{"formula": "aqueous reaction Si(NH2)F2-NH2 + F⁻ (Si–N cleavage, SiN_x cluster model)", "case": "with 3 extra explicit water molecules and 1 M etchant, via an associative route", "xc": "r2SCAN-D4/SMD//B3LYP-D4", "remark": "this method missed its lab check", "ΔG of the reactant complex vs. separated reactants (25 °C) [kJ/mol]": 36.1, "activation free energy from the separated reactants to the first transition state (Si–O bond formation) at 25 °C [kJ/mol]": 40.2, "Gibbs free energy of the first intermediate (adduct) relative to the separated reactants at 25 °C [kJ/mol]": 30.0, "Gibbs energy ΔG at 25 °C of transition state 2 (2 hydrogen transfers) referenced to infinitely separated reactants [kJ/mol]": 38.0, "Gibbs energy ΔG of the 2nd intermediate (addition complex) relative to the infinitely separated reactants at 25 °C [kJ/mol]": 18.8, "G_rel of the 3rd intermediate (adduct, T = 25 °C, zero at isolated reactants) [kJ/mol]": -19.8}
{"formula": "Si(111), with one H on each top Si atom", "case": "etch step (*Si)SiI3 + H(g) → *Si• + SiHI3(g) (H• breaking the last Si-Si back bond), 1.15 nm² cell", "xc": "RPBE//r2SCAN+rVV10", "remark": "not checked against measurements", "ΔE_ads before reaction (negative if bound) [eV]": 0.07, "ΔE_rxn (separated reactants → separated products) [eV]": -1.79, "reaction energy with products still adsorbed, relative to the separated reactants [eV]": -1.58, "product desorption energy [eV]": -0.20}
{"formula": "Si-N bond scission by aqueous HF in Si(NH2)2F-NHSiH3 (a model cluster for Si3N4)", "case": "with 4 extra explicit water molecules and 1 M etchant, via an associative route", "xc": "ωB97M-V/C-PCM//B3LYP-D4", "remark": "this method missed its lab check; a structure keeps a stray imaginary mode; the vibrations don't confirm a saddle", "ΔG(TS5) vs. separated reactants (H transfer, 25 °C) [kJ/mol]": -12.0}
{"formula": "B at the fcc Rh Σ7 (321)[-111] symmetric tilt GB", "case": "preferred segregation site, areal solute density 1/0.81 nm⁻²", "xc": "DFT-r2SCAN", "shortest B–Rh interatomic distance involving the solute [Å]": 2.14, "Bader partial charge of the B impurity atom [e]": 0.13, "Voronoi volume VV of solute B [Å³]": 9.8}
{"formula": "step NH3* + O* → NH2* + OH* on the Al-terminated (001) facet of the θ phase of CuAl2", "xc": "harmonic transition-state theory on rev-vdW-DF2", "remark": "this method missed its lab check on barriers", "log10 k_fwd (s⁻¹ per site, unit coverages) at 200 °C": 2.7, "log10 k_fwd (s⁻¹ per site, unit coverages) at 300 °C": 4.4, "log10 k_fwd (s⁻¹ per site, unit coverages) at 400 °C": 5.6, "base-10 logarithm of the per-site reverse rate constant in s⁻¹ at 300 °C and unit coverages": 7.4}
{"formula": "isolated Co⁰–Pb⁰ atom pair", "case": "energies in the center-of-mass system, collision at zero impact parameter, lowest state found", "xc": "scalar-relativistic LDA", "remark": "not checked against measurements; lacks spin-orbit coupling, which matters here", "minimum internuclear distance at a collision energy of 1 eV [Å]": 1.811, "minimum internuclear distance at a collision energy of 3 eV [Å]": 1.741, "minimum internuclear distance at a collision energy of 10 eV [Å]": 1.593, "minimum internuclear distance at a collision energy of 30 eV [Å]": 1.392, "minimum internuclear distance at a collision energy of 100 eV [Å]": 1.137}
{"formula": "amorphous oxide with a metal composition of In:Ga:Zn = 4:1:1", "case": "O atom (bonded to 2 In and 2 Zn; to 2 In and 1 Zn without the defect; 3.62 Å from the defect) at an O vacancy holding one H (charge -1; as H on metal; the missing O was bonded to 1 In and 2 Ga; nearest metals Zn at 1.7 Å, In at 1.8 Å, In at 2.3 Å, In at 2.4 Å and Ga at 3.5 Å)", "xc": "HSE06 on r2SCAN geometries", "remark": "such values missed their lab check; a learned potential made the glass; metals trap two of the electrons, and in HSE06 such forms are almost never as stable as charge +1", "¹⁷O C_Q [MHz]": 4.17}
{"formula": "nickel monoaluminide", "sg": "Pm-3m", "case": "substitutional Zr on the Ni site (ZrNi)", "xc": "DFT-r2SCAN", "Zr Bader charge [e]": 0.87, "Zr magnetic moment [Bohr magnetons]": 0.0, "Ω_rel [Å³]": 17.3, "minimum Zr-Al distance [Å]": 2.68, "minimum Zr-Ni distance [Å]": 2.82}
{"formula": "the reaction RuOF* → RuO* + F* on Ru(0001) precovered with 13.8 Zn per nm²", "case": "1.02 nm² cell", "xc": "harmonic transition-state theory on RPBE//rev-vdW-DF2", "remark": "the surface itself rearranges", "base-10 logarithm of the per-site reverse rate constant in s⁻¹ at 300 °C and unit coverages": 6.8}
{"formula": "amorphous oxide with a metal composition of In:Ga:Zn = 1:2:1", "case": "Ga atom (bonded to 5 O; 3.10 Å from the defect) at interstitial H (charge -1; as H on metal; nearest metals Ga at 1.5 Å, Ga at 2.7 Å, In at 2.8 Å, Ga at 3.0 Å and Ga at 3.0 Å)", "xc": "DFT-r2SCAN", "remark": "not checked against measurements; a learned potential made the glass; usually not the lowest form at this charge; includes a lasting rearrangement of the glass; without the cell's charged background, about 0.2 eV higher per unit of positive charge; with the core hole its sign may differ", "initial-state Ga 1s binding energy relative to the average for gallium in the defect-free film [eV]": -0.13, "initial-state ΔBE(Ga 1s) vs. the same atom without the defect [eV]": -0.19}
{"formula": "bare zinc-blende ZnS(110)", "case": "surface Zn atom (bonded to 4 S; 2.0 Å below the surface's top heavy atom; one of 6 alike)", "xc": "PBEsol ΔSCF on r2SCAN+rVV10 geometries", "remark": "its lab check passed, but had no case like this", "Zn 2p3/2 CLS relative to the substrate component [eV]": -0.02}
{"formula": "wz-ZnO with a cation-site Be concentration of 50%", "case": "no applied stress, one quasirandom Zn24Be24O48 supercell, lowest-energy route found for polarity inversion of 48 f.u., path unconstrained", "xc": "DFT-PBEsol", "remark": "not checked against measurements", "barrier height for polarization switching [meV per formula unit]": 37.4}